ScRu2BP in Cmcm by DFT-r2SCAN (remark: without LO-TO splitting) -> highest zone-center phonon frequency 906 cm-1
FeCo3Sc2 in No. 194 by SevenNet-l3i5 (machine-learned potential) (remark: without LO-TO splitting) -> highest zone-center phonon frequency 272 cm-1
HgCdSTe in R3m, +2% biaxial strain in the (0001) plane, other dimensions held by rev-vdW-DF2 (remark: without LO-TO splitting) -> highest zone-center phonon frequency 237 cm-1
RuV5Ge2 in No. 115 by MACE-MPA-0 (machine-learned potential) (remark: without LO-TO splitting) -> highest zone-center phonon frequency 231 cm-1
NbTi5 in No. 191 by MACE-MPA-0 (machine-learned potential) (remark: without LO-TO splitting) -> highest zone-center phonon frequency 212 cm-1
Sc2MnNi2 in Immm by MACE-MPA-0 (machine-learned potential) (remark: not the ground state; without LO-TO splitting) -> highest zone-center phonon frequency 230 cm-1
Ag12PtNi in No. 2 by PET-OMat-S (machine-learned potential) (remark: without LO-TO splitting) -> highest zone-center phonon frequency 176 cm-1
V3Ge in Pm-3n, on the lattice of V3Sn by PET-OMat-S (machine-learned potential) (remark: without LO-TO splitting) -> highest zone-center phonon frequency 198 cm-1
Bi2CdSr2 in No. 36 by SevenNet-0 (machine-learned potential) (remark: without LO-TO splitting) -> highest zone-center phonon frequency 103 cm-1
MgMoO4 in I41/a by DFT-r2SCAN (remark: without LO-TO splitting) -> highest zone-center phonon frequency 869 cm-1
ZrRhGa in P63/mmc by DFT-PBEsol (remark: without LO-TO splitting) -> highest zone-center phonon frequency 248 cm-1
Mn2Ge4SeTe5 in C2/m by SevenNet-0 (machine-learned potential) (remark: not the ground state; without LO-TO splitting) -> highest zone-center phonon frequency 152 cm-1
C5H10CdN4O4S2 in P212121 by r2SCAN+D3(BJ) (remark: without LO-TO splitting) -> highest zone-center phonon frequency 3575 cm-1
In4O3 in I4/mmm by MACE-MPA-0 (machine-learned potential) (remark: without LO-TO splitting) -> highest zone-center phonon frequency 226 cm-1
Hf2Ti2O7 in No. 12 by MACE-MPA-0 (machine-learned potential) (remark: without LO-TO splitting) -> highest zone-center phonon frequency 826 cm-1
Al3GaBP5 in No. 160 by GFN1-xTB (tight binding) (remark: without LO-TO splitting) -> highest zone-center phonon frequency 643 cm-1
Zn2Cu9Fe in No. 123 by PET-OMat-S (machine-learned potential) (remark: without LO-TO splitting) -> highest zone-center phonon frequency 247 cm-1
In6PAs5 in R3 by PET-MAD-S 1.6 (machine-learned potential) (remark: without LO-TO splitting) -> highest zone-center phonon frequency 298 cm-1
Sc5Sb4S in No. 139 by PET-OMat-S (machine-learned potential) (remark: without LO-TO splitting) -> highest zone-center phonon frequency 299 cm-1
AlCu2Mo in No. 123 by DFT-r2SCAN (remark: without LO-TO splitting) -> highest zone-center phonon frequency 313 cm-1
InBa3O in No. 221 by WC (remark: without LO-TO splitting) -> highest zone-center phonon frequency 171 cm-1
Zn3Be2SSe4 in No. 119 by PET-MAD-S 1.6 (machine-learned potential) (remark: without LO-TO splitting) -> highest zone-center phonon frequency 546 cm-1
Zn3Ti2Hf in No. 123 by PET-OMat-S (machine-learned potential) (remark: without LO-TO splitting) -> highest zone-center phonon frequency 240 cm-1
GaBN2 in No. 160 by optB88-vdW (remark: without LO-TO splitting) -> highest zone-center phonon frequency 1058 cm-1
GaCuU in No. 189 by SevenNet-l3i5 (machine-learned potential) (remark: doubtful: it relaxed to a cell whose proportions differ from the given one's by over 8%; without LO-TO splitting) -> highest zone-center phonon frequency 291 cm-1
Sn2WTaS8 in No. 156 by rVV10 (remark: without LO-TO splitting) -> highest zone-center phonon frequency 388 cm-1
α-magnesium pyrovanadate in No. 14, -3% uniaxial strain along [010], other dimensions held by DFT-r2SCAN (remark: without LO-TO splitting) -> highest zone-center phonon frequency 1012 cm-1
Ti3WN6 in Cmc21 by PET-OMAD-S (machine-learned potential) (remark: without LO-TO splitting) -> highest zone-center phonon frequency 934 cm-1
plutonium(III) oxysulfide in No. 164, +1.6% uniaxial strain along [0001] by optPBE-vdW (remark: without LO-TO splitting) -> highest zone-center phonon frequency 383 cm-1
GaFe4Ti3 in No. 123 by DFT-PBEsol (remark: without LO-TO splitting) -> highest zone-center phonon frequency 384 cm-1
Al5CoRh4 in No. 123 by DFT-PBEsol (remark: without LO-TO splitting) -> highest zone-center phonon frequency 421 cm-1
CdMn2O4 in Imma by HSE03 (remark: without LO-TO splitting) -> highest zone-center phonon frequency 648 cm-1